First-principles data

| formula | space group | system | method | result | experiment |
|---|---|---|---|---|---|
| delafossite LaCuO₂ | R3̄m | - | r²SCAN+rVV10 | ρ 5.43 g/cc; energy relative to competing phases 56 meV/atom; cohesive energy per atom 6.02 eV per atom | - |
| BaSnVN3 | P21/c | - | r²SCAN | ρ 5.49 g/cc; cohesive energy per atom 4.85 eV per atom | - |
| ordered Hg₀.₅Zn₀.₅As₂ | P4₁ | - | r²SCAN+rVV10 | ρ 6.31 g/cc; energy relative to competing phases 42 meV/atom; cohesive energy per atom 2.50 eV per atom | - |
| Zr4C3 | C2/m | - | r²SCAN | ρ 6.34 g/cc; energy relative to competing phases 12 meV/atom; cohesive energy per atom 7.44 eV per atom; DOS at the Fermi level 0.33 per eV per atom | - |
| elemental gallium | R3̄m | no spin | r²SCAN+rVV10 | ρ 5.41 g/cc; cohesive energy per atom 2.96 eV per atom; DOS at the Fermi level 0.199 per eV per atom | Ga (Cmce): cohesive energy 272 kJ/mol (sublimation enthalpy at 298 K); Ga (face-centred orthorhombic, Cmce): density 5.91 g/cm³ (293 K) |
| NaMoRe2O6 | P-1 | - | r²SCAN | ρ 7.68 g/cc; energy relative to competing phases 55 meV/atom; cohesive energy per atom 5.67 eV per atom | - |
| ScMn₃Si | Cmcm | - | r²SCAN | ρ 5.22 g/cc; energy relative to competing phases 196 meV/atom; cohesive energy per atom 3.89 eV per atom; DOS at the Fermi level 0.32 per eV per atom | - |
| Sr₃PtC₂ | R3m | - | r²SCAN | ρ 5.34 g/cc; cohesive energy per atom 4.59 eV per atom; DOS at the Fermi level 0.139 per eV per atom | - |
| Cu₃MnO₄ | Cc | - | r²SCAN+U | ρ 6.21 g/cc; energy relative to competing phases 111 meV/atom | - |
| Fe3Ru3Ag | P3m1 | - | r²SCAN | ρ 10.14 g/cc; energy relative to competing phases 236 meV/atom; cohesive energy per atom 4.87 eV per atom; DOS at the Fermi level 0.73 per eV per atom | - |
| LiHgTe₂ | R3̄m | - | r²SCAN+rVV10 | ρ 7.54 g/cc; cohesive energy per atom 2.17 eV per atom; DOS at the Fermi level 0.566 per eV per atom | - |
| GaAl₂BN₄ | P2₁ | - | r²SCAN | ρ 3.92 g/cc; energy relative to competing phases 48 meV/atom; cohesive energy per atom 5.70 eV per atom | - |
| CrTiNb₂S₄ | P2/c | - | r²SCAN+rVV10 | ρ 5.60 g/cc; energy relative to competing phases 84 meV/atom; cohesive energy per atom 5.52 eV per atom; DOS at the Fermi level 0.39 per eV per atom | - |
| Ta3N2 | P63/mmc | - | r²SCAN | ρ 15.26 g/cc; energy relative to competing phases 181 meV/atom; cohesive energy per atom 7.67 eV per atom; DOS at the Fermi level 0.28 per eV per atom | - |
| Li₂Mn₂GeO₅ | Pnma | - | r²SCAN | ρ 4.08 g/cc; energy relative to competing phases 78 meV/atom; cohesive energy per atom 4.75 eV per atom | - |
| In₃SnO₆ | R3̄ | - | r²SCAN | ρ 6.88 g/cc; energy relative to competing phases 107 meV/atom; cohesive energy per atom 4.45 eV per atom; DOS at the Fermi level 0.09 per eV per atom | - |